BaCdIn3 in I-4m2, No. 119 by DFT (PBEsol) => ΔHf -0.39 eV/atom
MoCu2 in P6/mmm by hybrid DFT (HSE06) => ΔHf 0.40 eV/atom
Na3InI2Cl4 in P-1, No. 2 by r2SCAN+D3(BJ)-ATM => ΔHf -1.66 eV/atom
Ca2AuO2Br in R-3m, No. 166 by r2SCAN+D3(BJ) (remark: doubtful: it includes the strain energy of another functional's geometry) => ΔHf -2.32 eV/atom